compound; space group; system; method; remark; result
monoclinic AlLiSb2SeSr2; P2/m; -; r2SCAN meta-GGA; -; K_0 41 GPa
cubic CsK7; Fm-3m; (1 1 0) face; r2SCAN meta-GGA; -; γ_surf 0.12 J m-2
tetragonal Al3CoNi2Si4; I4/mmm; (1 1 2) face, no spin; r2SCAN meta-GGA; -; γ_surf 1.54 J m-2
orthorhombic Fe2Ga; Pnma; (2 1 0) face; r2SCAN meta-GGA; on (210), next to Fe and Ga; r2SCAN energy of N2 fragments coadsorbed on neighboring sites -0.04 eV